Simulation summary

Crystal & Symmetry & Case & Theory & E_surf [J/m2] & experiment \\
\hline
(10-11)-oriented Mg2Pd2Sc surface & P-3m1 & 12.7 Å film & PET-OMAD-S (machine-learned potential) & 1.08 & - \\
anatase TiO2 & I41/amd & (110) surface, 4.0 Å film & r²SCAN & 1.74 & TiO2 (anatase, I41/amd): mean surface energy = 0.7 J/m² \\
(0 0 1)-oriented SeTi2 surface & C2/m & 9.1 Å film & GGA-PBEsol & 0.73 & - \\
(0 0 1)-oriented GeO4Sn surface & C2/m & 14.8 Å film & GGA-PBEsol & 0.56 & - \\